DFT results

[DFT-r2SCAN] amorphous InGaZnO4 of low density (5.24 g/cm³), Ga atom (neighbours O at 1.81, 1.84, 1.85 and 1.94 Å; nearest metal Zn at 2.93 Å), defect-free, quenched sample 7 (remark: not checked against measurements; a learned potential made the glass): Ga 1s BE shift (initial state only) vs. mean Ga BE of the defect-free film = 0.07 eV